DFT results

Mg substituting for Ga, with H added, near the a-SiO2/a-InGaZnO4 interface, 2.7 Å into the amorphous InGaZnO4 from interface 1; HISS (remark: one site in one model; involves a charge at which the stack's own anions bond to each other; the same calculation in HSE06 missed its lab check); E(+2/0) − EV, with EV of amorphous InGaZnO4: 1.17 eV